TiN(001)/m-HfO₂(010)/TiN(001) stack with 3.7 extra O atoms per nm², Hf atom (bonded to 5 O at 1.90 to 2.31 Å; 2.3 Å from the defect's centre; 3.0 Å into the monoclinic HfO2(010) from the electrode's outer plane) at an O vacancy (2.0 Å into the monoclinic HfO2(010) from the electrode's outer plane) in a stack
functional: PBEsol ΔSCF on r²SCAN geometries
remark: atoms' shifts narrowly missed their lab check; one small model of the interface; a lower structure may be missing; a final state screened by an electron from the metal, up to 1 eV under the poorly screened one; the oxide's binding energies are probably too high
difference of the Hf 4f binding energy from that of gaseous HfF4 (the solid's counted from the Fermi level, and the gas's from the vacuum level): -8.59 eV